LDA run on NbRh (No. 123) finished: formation energy from the elements = -0.44 eV/atom
HSE12s+SOC run on ditungsten nitride (W2N) (No. 194) finished: D(E) averaged from about 0.2 eV below to about 0.2 eV above EF = 0.396 states/eV per atom
PBEsol run on B19 PtV (No. 51), +1.5% uniaxial strain along [001] finished: computed energy band gap = 0.00 eV
PBEsol+DMFT run on Ca3P4Ru4Sr (No. 107) finished: computed energy band gap = 0.00 eV
r²SCAN run on CuGa2SrZn (No. 119) finished: ρλ along the c-axis = 12.16 10⁻¹⁶ Ω m²
HSE06 run on F6HgZr (No. 148) finished: computed direct gap Eg,dir = 6.485 eV
r²SCAN run on NbRu6Si4W (No. 139) finished: volume = 13.3 A^3/atom
vdW-DF-C09 run on O4Sb2Sr (No. 12) (remark: doubtful: it relaxed to a cell whose proportions differ from the given one's by over 8%) finished: formation energy from the elements = -1.96 eV/atom
SCAN+rVV10 run on IrPb (P63/mmc) finished: D(E) averaged from about 0.4 eV below to about 0.4 eV above EF = 0.644 states/eV per atom
r²SCAN run on ordered Mg0.5Hg0.5S (No. 156) finished: mh* (harmonic average over directions) = 0.394 mₑ
DD-r2SCANH run on CdCu2S2SiTe2 (No. 5), +2% uniaxial strain along [001] finished: computed energy band gap = 1.66 eV
r²SCAN run on Ga7P6Sb (R3m), on the lattice of In7P6Sb finished: lowest zone-center optical phonon frequency (negative if imaginary) = 36.50 1/cm